DFT results

CuZn (Pm-3m), in shear on (112) along [-1-11], other stresses relaxed; r2SCAN; bond length d of the most stretched Cu–Cu pair at a shear strain of 6.1% 3.041 Å; bond length d of the most stretched Cu–Cu pair at a shear strain of 6.6% 3.051 Å; bond length d of the most stretched Cu–Cu pair at a shear strain of 7% 3.060 Å; bond length d of the most stretched Cu–Cu pair at a shear strain of 10.5% 3.134 Å